DFT results

According to SOGGA, a Pd$_{\mathrm{Hf}}$ center in zircon-type HfSiO$_4$ (sublattice concentration 1/8) has a ΔE$_{sub}$ of 12.66 eV.

According to DFT (PBEsol), an Ag$_{\mathrm{Au}}$ center in CaMg$_2$Au$_2$ in No. 10 (sublattice concentration 1/12) has a ΔE$_{sub}$ of 0.85 eV.

According to PET-MAD-S 1.6 (machine-learned potential), a Si$_{\mathrm{Sb}}$ center in AgCuSb in No. 129 (sublattice concentration 1/8) has a ΔE$_{sub}$ of 0.48 eV.

According to PET-OMAD-S (machine-learned potential), a Li$_{\mathrm{Cu}}$ center (site 1 of 3) in Ca$_4$Cu$_3$Al in No. 25 (sublattice concentration 1/12) has a ΔE$_{sub}$ of 0.33 eV.